DFT results

Calculations on an Yb contact to SiGe(110) with r²SCAN with HSE06 band edges yield a Schottky barrier Φ<sub>n</sub> of 0.688 eV and a Schottky barrier Φ<sub>p</sub> of 0.346 eV.